Simulation summary

Calculations on an ordered monolayer of the aminosilane C22H49NSi (O-H* + R-SiMe2(NMe2) → O-SiMe2R* + HNMe2, R = octadecyl) on hydroxylated rutile SnO2(110), with 4.7 terminal OH and 4.7 bridging OH per nm² (2.33 molecules per nm², 1 per cell) with optB88-vdW on rev-vdW-DF2 geometries (remark: not checked against measurements; sensitive to the slab's thickness) yield an energy change per molecule on reaction of the gas with the uncoated surface (negative if energy is released) of -2.69 eV.
Calculations on an O vacancy with added NH near the interface of amorphous Al2O3 on amorphous In3GaZn2O8 (0.4 Å into the amorphous In3GaZn2O8 from interface 1) with r2SCAN (remark: one site in one model; one charge is only metastable; the glass itself may hold the carrier; the passivant doesn't stay bonded at the defect; includes a wider rearrangement of the stack; an unsure charge correction; its depth differs with its charge; the same calculation in HSE06 missed its lab check) yield a thermodynamic charge-state transition energy (+6/+5) measured from the valence band top of amorphous In3GaZn2O8 of 1.27 eV and a thermodynamic charge-state transition energy (+5/+4) measured from the valence band top of amorphous In3GaZn2O8 of -0.10 eV.
With HSE06, we obtain for F on O's site next to In on Hf's site in monoclinic HfO2 (P21/c) (charge +1, spin 1/2, on the O site with 3 Hf at a mean 2.08 Å, about C1 symmetry, nucleus: O with 3 Hf at 2.04 to 2.16 Å, 2.69 Å from the atom with the most spin) an oxygen-17 hyperfine interaction tensor eigenvalue closest to zero of 0.60 MHz, a ¹⁷O principal hyperfine coupling constant (middle by magnitude) of 1.07 MHz, a largest-magnitude principal value of the ¹⁷O hyperfine tensor of -39.5 MHz and a core-polarization contribution to the ¹⁷O isotropic hyperfine coupling constant of 11.4 MHz.
With RPBE//r2SCAN+rVV10, we obtain for the etch step *NH + HI(g) → I (on 1 Al) + *NH-H (HI splitting its H-I bond) on AlN(10-10) with all outermost Al and N atoms singly capped by F and H respectively (simulation box with 0.93 nm² in-plane area) (remark: not checked against measurements) an initial-state adsorption energy E_ad (negative for binding) of 0.06 eV and a product energy relative to the separated reactants of 2.62 eV.
With ωB97M-V/C-PCM//B3LYP-D4, we obtain for Si–Ge bond cleavage in SiH(GeH3)(OH)-GeH3 (a cluster model of SiGe) by NH2O⁻ in aqueous solution (3 additional explicit H₂O, etchant at 1 mol L⁻¹, alternative pathway (associative) rather than the lowest found) (remark: this method missed its lab check; ωB97M-V's barriers for Ge and SiGe are far above those from measured etch rates) an activation free energy at 25 °C (largest rise from the reactants or any earlier minimum) of 51.4 kJ mol⁻¹.
Calculations on gaseous GaH2(SMe) (name: dihydrido(methanethiolato)gallium) with binary-encounter-Bethe (BEB) theory on G0W0 levels//ωB97X-D3(BJ) (remark: not checked against measurements) yield a total electron ionization cross section at 70 eV of 11.1 Å², a total electron ionization cross section at 100 eV of 10.6 Å², a total electron ionization cross section at 200 eV of 8.33 Å², a total electron ionization cross section at 500 eV of 5.00 Å² and a total electron ionization cross section at 1000 eV of 3.10 Å².
With HSE06, we obtain for the point defect Cd(Ba) in rhombohedral BaTiO3 (R3m, No. 160) (remark: a further charge may be stable) a maximum stable charge state of 4 e and a lower limit of the stable charge states of 0.00 e.
With RPBE, we obtain for W diffusion along the Σ7 (0001) twist grain boundary in hcp Ru (remark: the same calculation in r2SCAN missed its lab check) an energy of W in the substitutional position above its ground-state configuration there of 0.00 eV and a ΔE(W_Ru–V_Ru) vs. the lowest-energy W configuration there of 1.69 eV.